Computed values

At the HSE06 on r2SCAN geometries level, carbon replacing phosphorus at the gallium core of the Lomer edge dislocation in GaP (gallium monophosphide) in F-43m (Burgers vector 1/2⟨110⟩, line along ⟨110⟩, glide plane (001), core structure: 5/7 ring, one defect per 15.4 Å of line) (remark: not checked against measurements; includes the potential of a charged line, which depends on the cell; the crystal between the cell's cores is strongly sheared) shows a (+1/-1) transition level above the bulk valence band maximum for the defect at the dislocation core of 0.87 eV. According to r2SCAN, the Al vacancy at the Al core of the 30° Shockley partial in AlAs in F-43m (Burgers vector 1/6⟨112⟩, line along ⟨110⟩, glide plane (111), core structure: glide set, with its core atoms paired along the line, one defect per 16.1 Å of line) (remark: not checked against measurements; includes the potential of a charged line, which depends on the cell) has a (+1/-1) transition level above the bulk valence band maximum for the defect at the dislocation core of 1.10 eV.